Simulation summary

compound  case  theory  remark  log10 of the rate constant of desorption of the gaseous product in s⁻¹ (250 °C)  log10 of the reaction probability per collision (250 °C)
a-SiO2 (4.1 OH/nm²)  reaction O-H* + HfCl4 → O-HfCl3* + HCl at a full inhibitor layer of HCOOH (bound by HCOOH + OH* → CHO2* + H2O; 4.1 per nm²), less one molecule per cell,, 1.45 nm² periodic slab, gas held at 10 Pa  transition-state theory on r2SCAN+rVV10  not checked against measurements; one patch of a glass that a learned potential made; the slab has a lower form; with estimated vibrations  12.0  0.0